Calculated properties

Formula, Space group, Case, Functional, Surface energy [J/m²]
BaMoO3(SeO3), "P2_1/c, no. 14", "(11-1) face, O-terminated, with BaOSe and O beneath", r2SCAN meta-GGA, 0.35
orthorhombic chromium vanadate (001) surface, -, "terminated by half a layer of Cr, with O beneath", r2SCAN+U, 1.15
LiYSiO4 (001) surface, "P2_1/c, no. 14", "terminated by half a layer of O, with O beneath", r2SCAN meta-GGA, 1.44
chalcopyrite cadmium germanium phosphide (110) surface, "I-42d, no. 122", "P-terminated, with CdGe beneath", r2SCAN meta-GGA, 0.72
A15 Nb3Pt (100) surface, -, "terminated by half a layer of Nb, with Nb2Pt beneath", r2SCAN meta-GGA, 2.51
lithium hexatitanate (010) surface, "C2/m, no. 12", "Li2Ti6O13-terminated, with Li2Ti6O13 beneath", r2SCAN meta-GGA, 0.74
YPdGa, Pnma, "(001) surface, ending in Ga over Pd", r2SCAN meta-GGA, 1.55
C18H16CdN14O2 (01-1) surface, "P-1, no. 2", "H2N-terminated, with HN beneath", r2SCAN+rVV10, 0.21
ScTi5N4 (001) surface, "C2/m, no. 12", "terminated by half a layer of Ti, with Ti and N beneath", r2SCAN meta-GGA, 2.54
kagome Fe3Sn2 (10-11) surface, -, "Sn-terminated, with Fe beneath", r2SCAN meta-GGA, 1.05
Zr5Mo, C2/m, "(100) surface, ending in Zr over Zr and ZrMo", r2SCAN meta-GGA, 1.37
scheelite-type calcium molybdate (001) surface, -, "terminated by 2 O, with CaMo beneath", r2SCAN meta-GGA, 0.56
Y2CrS4 (010) surface, "Pca2_1, no. 29", "terminated by S (out of YCrS3), with YCrS2 (out of YCrS3) and Y beneath", r2SCAN meta-GGA, 0.72
Cu7Ag (100) surface, "P4/mmm, no. 123", "terminated by half a layer of Cu, with Cu3Ag beneath", r2SCAN meta-GGA, 1.64
Er5Au2Sb (101) surface, "I4/mcm, no. 140", "terminated by half a layer of Er, with Er and Au beneath", r2SCAN meta-GGA, 1.27
lutetium thiophosphate (010) surface, "P2_1/c, no. 14", "terminated by half a layer of S, with half a layer of S, Lu, PS, 2 S, PS, Lu, 2 S, 2 S and Lu beneath", r2SCAN+rVV10, 0.34
Nb5Ni4P4 (100) surface, "I4/m, no. 87", "P-terminated, with Nb beneath", r2SCAN meta-GGA, 2.42
SnSO4, P-1, "(001) surface, ending in half a plane of O over S", r2SCAN+rVV10, 0.40
rubidium hexabromoantimonate(IV), "Fm-3m, no. 225", "(331) face, terminated by 2 Br (out of RbBr3), with RbBr (out of RbBr3) and Sb beneath", r2SCAN+rVV10, 0.18
KSrNb2O6F (001) surface, "Immm, no. 71", "K-terminated, with 2 O beneath", r2SCAN meta-GGA, 0.33
Ni7PtSi8, P-1, "(-111) surface, ending in 2 Si over NiPt", r2SCAN meta-GGA, 1.69
Ba2SnS4 (010) surface, "Ama2, no. 40", "terminated by half a layer of Ba, with S beneath", r2SCAN+rVV10, 0.56
InGeTaS5 (101) surface, "P-1, no. 2", "terminated by 3 S, with InS2 beneath", r2SCAN meta-GGA, 0.03
sodium indate (0001) surface, "R-3m, no. 166", "terminated by half a layer of Na, with O beneath", r2SCAN meta-GGA, 1.09